Ba2SrMg2As4 (C2/m); hybrid DFT (HSE06) (remark: doubtful: it includes the strain energy of another functional's geometry); E_mix (ref. Ba3Mg2As4 and Sr3Mg2As4, both C2/m) -16.30 meV per atom